Within harmonic transition-state theory on RPBE//rev-vdW-DF2, the reaction Ru(EtCp)* → Ru(cyclo[C(CHCH3)CHCHCHCH])* + H* on Ru(0001) is found to have a log10(k_f/s⁻¹) at 200 °C of 2.3, a log10(k_f/s⁻¹) at 300 °C of 4.0, a log10(k_f/s⁻¹) at 400 °C of 5.3 and a log10 of the site-normalized backward rate constant in s⁻¹ at unit coverages, 300 °C of 11.4.